Computed values

At the evGW0@r2SCAN level, LiHfPtAl in F-43m, #216 shows a calculated largest spacing between adjacent energy levels near the Fermi level of 1.870 eV and a calculated energy separation between the highest filled and lowest empty states of 1.870 eV.
At the DD-r2SCANH level, YScO$_{3}$ in Imma, #74 shows a calculated largest spacing between adjacent energy levels near the Fermi level of 6.189 eV and a calculated energy separation between the highest filled and lowest empty states of 6.189 eV. In the lab, YScO3 (amorphous) shows a band gap of 6.0 eV (film).